{"formula": "Ag₃In₂GaO₆", "sg": "C2/m", "xc": "r²SCAN", "atomic volume [Å³ per atom]": 13.8}
{"formula": "Ir₂SbAsTe₂", "sg": "Pm", "xc": "DFT-LDA", "atomic volume [Å³ per atom]": 21.4}
{"formula": "Cd₄HgSTe₄", "sg": "R3m", "xc": "HISS", "atomic volume [Å³ per atom]": 32.7}
{"formula": "Zr₂CSb", "sg": "P6₃/mmc", "xc": "BLYP", "atomic volume [Å³ per atom]": 19.0}
{"formula": "Sc5Al3N8", "sg": "Immm", "xc": "HSE", "atomic volume [Å³ per atom]": 10.3}
{"formula": "BaMgAu₂", "sg": "R3̄m", "xc": "HSE", "atomic volume [Å³ per atom]": 27.4}
{"formula": "Au₂SiS₃", "sg": "Cmc2₁", "xc": "SCAN+rVV10", "atomic volume [Å³ per atom]": 22.4}
{"formula": "WNi4Cu", "sg": "F-43m", "xc": "optB86b-vdW", "atomic volume [Å³ per atom]": 11.6}